Simulation summary

Compound & Symmetry & Functional & Conduction-band effective mass [m_e] \\
\hline
orthorhombic La$_5$Ge$_3$N$_9$ & Aea2 & DFT (r2SCAN) & 2.10 \\